Computed values

Tl2HgSnCl4 [C2/m] / r²SCAN+rVV10 / splitting of the top two valence bands 0.87 eV
FeTe3O7Cl [P21/c] / HSE / calculated energy band gap 3.36 eV
orthorhombic Nb₃Mn [Immm, orthorhombic] / r²SCAN / largest spin magnetic moment in an atom-centered sphere 3.01 μ_B
Nd2Si2O7 [P21/c] / HSE (remark: 4f levels left out) / calculated minimum direct band gap 6.37 eV
hexagonal Y₄InN₂S [P-6m2, hexagonal] / r²SCAN / Im ε_inter at ħω = 0.5 eV 14 / Im ε_inter at ħω = 0.75 eV 14 / Im ε_inter at ħω = 1 eV 13 / Im ε_inter at ħω = 1.25 eV 16 / Im ε_inter at ħω = 1.5 eV 8.1 / Im ε_inter at ħω = 2 eV 7.7
monoclinic Ca₄Ge₅Si₂ [P2/m, monoclinic] / r²SCAN / Im ε_inter at ħω = 0.5 eV 44 / Im ε_inter at ħω = 0.75 eV 34 / Im ε_inter at ħω = 1 eV 28 / Im ε_inter at ħω = 1.25 eV 24 / Im ε_inter at ħω = 1.5 eV 22 / Im ε_inter at ħω = 2 eV 18
monoclinic PtAu₂In₂Bi₂ [C2/m, monoclinic] / r²SCAN+rVV10 / abs. cross section per particle volume (small sphere in water, 400–700 nm) 13 μm²/μm³ / abs. cross section per particle volume (small sphere in water, 700–1350 nm) 3.3 μm²/μm³
KCdTiCl6 [C2/c] / r²SCAN+U+rVV10 / average spin moment per Ti atom including induced moments 1 μ_B
Pb3O2(TeO3) [Cmc21] / HSE / calculated energy band gap 3.27 eV
monoclinic La₂Y₂S₃ [C2/m, monoclinic] / r²SCAN+rVV10 / calculated energy band gap 0.00 eV
tetragonal YPt₃Si [I4mm, tetragonal] / r²SCAN / hyperbolic spectral bandwidth Δ(ħω) 0.00 eV / average interband dielectric loss factor ε″ over the 800–2500 nm band 34
trigonal Fr₃As₂Br₉ [P-3m1, trigonal] / r²SCAN+rVV10 shifted to the HSE06 gap / refractive index in the long-wavelength limit 2.24 / electronic dielectric constant 5.00 / RI at 589 nm 2.46 / birefringence Δn at long wavelengths 0.008 / optical birefringence at 589 nm 0.024 / direct absorption onset at α = 1 μm⁻¹ 2.66 eV
tetragonal YTi₄Co₅ [P4/mmm, tetragonal] / r²SCAN / mean Bader effective charge Q_B of Y 1.35 e / mean Bader effective charge Q_B of Ti 1.32 e / mean Bader effective charge Q_B of Co -1.33 e
trigonal Tl₂MoF₆ [P-3m1, trigonal] / r²SCAN+U / hole effective mass in the ab plane 7.9 m₀ / hole effective mass along c 21 m₀
orthorhombic ZrPt₄ [Imma, orthorhombic] / r²SCAN / average interband dielectric loss factor ε″ over the 800–2500 nm band 41
Cs3VO2S2 [Imm2] / r²SCAN+rVV10 / m*_DOS (electrons) 4.4 m₀ / conduction-band effective DOS at 300 K 2.3e+20 cm⁻³ / ΔE to next CB 0.32 eV / hole mass 2.7 m₀ / hole DOS mass m_dh 4.0 m₀ / hole effective density of states (Nv) at 300 K 2e+20 cm⁻³
Sr2TiSnO6 [C2/m] / r²SCAN / band-gap shift per unit pressure 38.4 meV/GPa / calculated hydrostatic deformation potential of the gap (dE_g/dlnV) -6.69 eV / calculated slope of the minimum direct gap vs. ln(V/V_0) -6.62 eV / B 174 GPa
orthorhombic cesium pentafluoroaluminate [Pmn2₁, orthorhombic] / r²SCAN / distance between the nearest aluminum and fluorine atoms 1.74 Å / distance between the nearest cesium and fluorine atoms 2.80 Å
Li3PaSe4 [P2/c] / r²SCAN / compression modulus 35 GPa
Sc3CuGa3 [C2/m] / r²SCAN / Ga 4p PDOS per atom integrated over occupied states 2.7 / band center ε_4p − E_F of occupied Ga states -2.32 eV
monoclinic CrSbI₆ [C2, monoclinic] / r²SCAN+U+rVV10 / hole effective mass at 17° from the normal to the bc plane 0.91 m₀ / effective mass of holes at 17° to the c-axis 2.3 m₀ / hole mass along the b-axis 2.4 m₀
cubic Pd₃Zn [Pm-3m, cubic] / r²SCAN / formation energy from the elements -0.32 eV atom⁻¹
monoclinic NaLi₂BO₃ [P2₁/c, monoclinic] / r²SCAN shifted to the HSE06 gap / refractive index in the long-wavelength limit 1.55 / electronic dielectric constant 2.40 / RI at 589 nm 1.56 / birefringence Δn at long wavelengths 0.035 / optical birefringence at 589 nm 0.037 / reciprocal dispersive power 66
orthorhombic Ba₈MgIn₂ [Immm, orthorhombic] / r²SCAN / Ba 5p PDOS per atom integrated over occupied states 6.0 / band center ε_5p − E_F of occupied Ba states -14.55 eV / In 5s PDOS per atom integrated over occupied states 1.7 / band center ε_5s − E_F of occupied In states -4.84 eV / In 5p PDOS per atom integrated over occupied states 3.6 / band center ε_5p − E_F of occupied In states -0.80 eV
cubic Sc₄Ge₃ [I-43d, cubic] / r²SCAN / Im ε_inter at ħω = 3 eV 14 / Im ε_inter at ħω = 5 eV 7.5
tetragonal LaYCr₂O₈ [I-4m2, tetragonal] / r²SCAN+U / mean Bader effective charge Q_B of La 2.24 e / mean Bader effective charge Q_B of Y 2.32 e / mean Bader effective charge Q_B of Cr 2.11 e / mean Bader effective charge Q_B of O -1.10 e
tetragonal V₄Mo₃Cr [P4/mmm, tetragonal] / r²SCAN / V 3d PDOS per atom integrated over occupied states 3.9 / band center ε_3d − E_F of occupied V states -1.61 eV / Mo 4d PDOS per atom integrated over occupied states 5.4 / band center ε_4d − E_F of occupied Mo states -2.18 eV / Cr 3d PDOS per atom integrated over occupied states 5.2 / band center ε_3d − E_F of occupied Cr states -1.60 eV
tetragonal MgMnGa₄Se₈ [P-4, tetragonal] / r²SCAN+rVV10 / energy separation to the next valence band of the same spin 0.02 eV
orthorhombic YPt₂Ge [Pnma, orthorhombic] / r²SCAN / N(E_F) 0.32 per eV per atom
monoclinic CaIrF₅ [C2/c, monoclinic] / HSE / calculated energy band gap 3.14 eV
orthorhombic LaCoZn₂ [Cmcm, orthorhombic] / r²SCAN / distance between the nearest lanthanum and cobalt atoms 2.50 Å / distance between the nearest cobalt and zinc atoms 2.54 Å
Cs2ZrI4Br2 [C2/m] / r²SCAN+rVV10 shifted to the HSE06 gap / RI at 589 nm (vibration direction 40° from a) 2.14 / RI at 589 nm (35° from the c axis) 2.24 / n_b(589 nm) 2.27